Calculated properties

LDA predicts that SrAg5 (P6/mmm) (+1.5% biaxial strain in the (11-20) plane) has a D(E) averaged from about 0.2 eV below to about 0.2 eV above E_F of 0.399 states/eV per atom.
HSE06 gives monoclinic AlVO₄ (aluminum vanadate) (C2/m) a cell volume per atom of 10.6 A^3/atom.
AK13 gives orthorhombic AlBN₂ (Pmn2₁) (+1% (100) biaxial strain) a calculated direct band gap of 5.547 eV.
HSE06 gives ThCdNAs (R-3m) (-0.75% uniaxial strain along [11-20]) a lowest q = 0 optical phonon frequency ν_opt (minus sign if imaginary) of 64.47 cm^-1.